Simulation summary

According to r²SCAN, an O atom (bonded to 2 In and 1 Zn; 3.74 Å from the defect) at an O vacancy holding one H (charge -1; as H on metal; the missing O was bonded to 1 Ga and 3 Zn; nearest metals Ga at 1.7 Å, Zn at 1.8 Å, Zn at 2.1 Å, Ga at 3.7 Å and In at 3.7 Å) in low-density amorphous InGaZnO4 (4.75 g/cm³) (remark: such values missed their lab check; a learned potential made the glass; it may ionize in a larger cell; metals trap two of the electrons, and in HSE06 such forms are almost never as stable as charge +1) has a ¹⁷O quadrupolar coupling constant C_Q of 5.26 MHz and a quadrupolar asymmetry parameter ηQ of 0.73.